DFT results

## Na1 O15 Sr8 Ta3 (space group P6_3/m, no. 176)
r2SCAN results
remark: the magnetic order is undecided
maximum atomic magnetic moment μ_max: 0.03 Bohr magnetons
Js: 0.05 T

## Fe2 Ga1 Nd6 (space group Immm, no. 71)
r2SCAN results
bulk modulus B: 42 GPa

## B2 Ge2 O7 (space group C2, no. 5)
r2SCAN results
net spin moment: 0.00 μB per atom

## Nb3 S6 Sb1 (space group P-1, no. 2)
r2SCAN+rVV10 results
E_f: -1.12 eV atom⁻¹

## CsClO4 (caesium perchlorate) (space group P4/nbm, no. 125)
HSE06 results
computed electronic band gap: 7.36 eV

## Bi2 Hg3 P4 (space group P1, no. 1)
r2SCAN+rVV10 results
V/N: 25.1 A^3/atom

## Cu2 Ir1 O4 (space group P-1, no. 2)
r2SCAN results
E_f: -0.70 eV atom⁻¹

## S1 Te2 Y2 (space group P-4m2, no. 115)
r2SCAN+rVV10 results
E_f: -1.82 eV atom⁻¹

## B1 I6 Na3 (space group C2/m, no. 12)
diffusion Monte Carlo on cohesion (with LDA's fixed nodes) results
DMC atomization energy per atom: 2.62 eV atom⁻¹

## Li1 Mn1 Os3 (space group P4/nmm, no. 129)
r2SCAN results
net spin moment: 0.00 μB per atom

## Co1 F7 Sn1 (space group P-1, no. 2)
HSE06+D3 results
maximum atomic magnetic moment μ_max: 3.17 Bohr magnetons
Js: 0.00 T
energy advantage of parallel spin alignment over the best alternative arrangement: -89 meV per magnetic atom

## Y2GaP3 (space group P3m1)
r2SCAN+rVV10 results
V/N: 21.9 A^3/atom